transition-state theory on ωB97M-V//r²SCAN+rVV10 gives the reaction O-H* + SiH3Cl → O-SiH3* + HCl on a-SiO2 slab with 4.1 surface OH per nm² (cell footprint 1.45 nm², gas pressure set to 10 Pa) (remark: r2SCAN+rVV10 missed its lab check on sticking probabilities; one patch of a glass that a learned potential made; the adsorbed and transition states count from slightly different forms of the surface; the reference surface relaxed to a lower form; the slab has a lower form) an Arrhenius activation energy of the reaction from the adsorbed state at 250 °C of 1.05 eV and a log10 of the rate constant from the adsorbed state in s⁻¹ at 250 °C of 1.2.
LAK on r²SCAN geometries predicts that an O atom (bonded to 1 In, 1 Ga and 1 Zn; to 1 In, 1 Ga and 2 Zn without the defect; 3.09 Å from the defect) at an O vacancy (charge +2; the missing O was bonded to 2 In, 1 Ga and 1 Zn; nearest metals Ga at 2.2 Å, In at 2.3 Å, In at 2.6 Å, Zn at 3.7 Å and Zn at 3.7 Å) in a-InGaZnO4 at a low density of 5.53 g/cm³ (remark: such values missed their lab check; a learned potential made the glass; includes a lasting rearrangement of the glass) has a nuclear quadrupole coupling constant C_Q of ¹⁷O of 4.45 MHz.